Computed values

Within HSE06, NaO4Cl (I-42m) is found to have a theoretical minimum direct energy gap of 8.538 eV.